Bi4IrI2 [I4/m] | HSE06 | calculated VBM–CBM gap: 0.00 eV
monoclinic Si(SeO<sub>3</sub>)<sub>2</sub> [P2<sub>1</sub>/c] | PBE | E<sub>f</sub>: -1.30 eV atom⁻¹
rhombohedral LiCr<sub>3</sub>O<sub>8</sub> [R3] | r2SCAN | E<sub>f</sub>: -1.95 eV atom⁻¹
Ba2Ca2As2O [I4/mmm] | G₀W₀@r2SCAN | minimum direct G0W0 band gap (r2SCAN starting point): 1.53 eV | difference between the direct and fundamental band gaps (G0W0 from r2SCAN): 0.00 eV
tetragonal holmium lithium fluoride [P4/nbm] | r2SCAN+rVV10 | crystallographic density D<sub>x</sub>: 6.05 g/cc | ΔE vs. competing phases: 18 meV per atom; vs observed: LiHoF4 (scheelite, I41/a): density = 5.72 g/cm³
monoclinic MgFe<sub>3</sub>B<sub>8</sub>O<sub>16</sub> [C2] | r2SCAN+U | E<sub>f</sub>: -2.45 eV atom⁻¹
B2 ScCu | r2SCAN, from the elastic constants | longitudinal elastic wave velocity of the polycrystalline aggregate: 5.41 km/s | S-wave velocity V<sub>S</sub> of the polycrystalline aggregate: 2.90 km/s | elastic Debye temperature: 374 K
cubic KAlF<sub>3</sub> [Fm-3m] | r2SCAN | E<sub>f</sub>: -3.00 eV atom⁻¹
tetragonal Ca<sub>2</sub>ThMn<sub>4</sub>Ge<sub>4</sub> [I4/mmm] | r2SCAN | total magnetic moment per atom: 0.00 μB/atom
rhombohedral diboron trioxide [R32] | HSE06 | total magnetic moment per atom: 0.00 μB/atom
tetragonal La<sub>2</sub>Ni<sub>2</sub>InH<sub>5</sub> [P4/mbm] | r2SCAN | total magnetic moment per atom: 0.00 μB/atom
Ta3Rh4Sn [P4/mmm] | PBE | calculated VBM–CBM gap: 0.00 eV
KSbSe2 [C2/c] | HSE06 | calculated smallest direct gap: 1.88 eV
KOs2O6 [Fd-3m] | PBEsol | total magnetic moment per atom: 0.00 μB/atom
hexagonal Mg<sub>2</sub>Ti<sub>2</sub>NbN<sub>5</sub> [P6<sub>3</sub>mc] | r2SCAN | calculated VBM–CBM gap: 0.00 eV
monoclinic Li<sub>2</sub>CaBeN<sub>2</sub> [P2<sub>1</sub>/c] | r2SCANh | volume: 12.5 Å³ per atom